Computed values

[DFT (r2SCAN)] NaCl (common salt) (space group Fm-3m), in tension along [111], other stresses relaxed: separation of the sodium–chlorine neighbours most extended by the load at 0% applied tensile strain = 2.799 Å, separation of the sodium–chlorine neighbours most extended by the load at 1% applied tensile strain = 2.803 Å, separation of the sodium–chlorine neighbours most extended by the load at 2.5% applied tensile strain = 2.810 Å, separation of the sodium–chlorine neighbours most extended by the load at 5% applied tensile strain = 2.823 Å, separation of the sodium–chlorine neighbours most extended by the load at 7.5% applied tensile strain = 2.839 Å, separation of the sodium–chlorine neighbours most extended by the load at 10% applied tensile strain = 2.856 Å